Computed values

We ran LAK on r2SCAN geometries on an O atom (bonded to 3 Ga and 1 Zn; 2.93 Å from the defect) at an O vacancy (charge +2; the missing O was bonded to 1 In, 1 Ga and 2 Zn; nearest metals Ga at 2.0 Å, Zn at 2.1 Å, Zn at 2.2 Å, In at 2.4 Å and Ga at 3.5 Å) in amorphous InGaZnO₄ (remark: such values missed their lab check; a learned potential made the glass) and found that its ¹⁷O QCC (C_Q) is 3.37 MHz.